Computed values

cubic boron arsenide in F-43m, no. 216, at 12 GPa
functional: GW (G0W0@PBE)
calculated smallest direct gap: 4.231 eV
observed: BAs (F-43m) at ambient pressure: smallest direct gap 4.12 eV (298 K, ellipsometry)